[HSE06] all-amorphous ZrO2-on-SiO2 stack, O atom (bonded to 3 Zr at 2.00 to 2.39 Å; 1.6 Å from the defect's centre; 2.0 Å into the amorphous ZrO2 from the interface) at an O vacancy (charge +1; spin moment 1 μB; 2.8 Å into the amorphous ZrO2 from the interface) in a stack (remark: one small model of the interface; includes a wider rearrangement of the stack; atoms move off their sites): ground-state intrinsic atomic orbital (IAO) charge on the oxygen atom = -0.81 e